Calculated properties

| formula | space group | system | theory | calculated bandgap energy [eV] | expt. |
|---|---|---|---|---|---|
| Si2GeSb3Te9 | Cm, no. 8 | - | rev-vdW-DF2 | 0.00 | - |
| ordered Mg0.2Hg0.8S0.2Te0.8(100) surface | I-4m2, no. 119 | 4.5 Å film | N12-SX | 1.55 | - |
| PuRh3(111) surface | Pm-3m, no. 221 | 11.4 Å film | HSE06 | 0.00 | bulk PuRh3 (AuCu3 type, Pm-3m): band gap 0 eV (metallic, no gap) |
| SrIrSi(100) surface | P4/nmm, no. 129 | 10.2 Å film | HSE06 | 0.00 | - |